Calculations on Al_Mg in MgO (magnesium oxide) [Fm-3m] (most stable configuration of each charge state) with DFT-HSE06 (remark: not checked against measurements) yield an isotropic elastic dipole in charge state +1 with the Fermi level at the VBM (positive for lattice expansion) of -3.6 eV.
With DFT-PBEsol, we obtain for Co_Cu in Cu (copper) [Fm-3m] (remark: this method missed its lab check) a triply degenerate eigenvalue of the elastic dipole tensor (> 0 for dilatation of the crystal) of -1.2 eV.
Calculations on Sn on Si's site in NiSi2 [Fm-3m] with RPBE (remark: not checked against measurements) yield a triply degenerate eigenvalue of the elastic dipole tensor (> 0 for dilatation of the crystal) of 10.4 eV.
With DD-r²SCAN, we obtain for Mn_Si in c-silicon (most stable configuration of each charge state) an isotropic elastic dipole in charge state +1 with the Fermi level at the VBM (positive for lattice expansion) of 3.0 eV.